HSE06 gives Zn<sub>2</sub>MgSe<sub>3</sub> (Cmc2<sub>1</sub>, no. 36) an E of 61.9 GPa, a modulus of elasticity in shear of 23 GPa and a volumetric elastic modulus of 57 GPa. r2SCAN gives Nd2(CN2)3 (R-3c) a bulk modulus B<sub>0</sub> of 76 GPa.